monoclinic barium hafnium titanium sulfide Ba2HfTiS6 [P2_1/c, monoclinic] / DD-r²SCANH with spin-orbit coupling / calculated band gap: 1.1 eV
hexagonal MnHoPS [P6_3mc, hexagonal] / r²SCAN+rVV10 (remark: 4f levels left out) / calculated band gap: 0.9 eV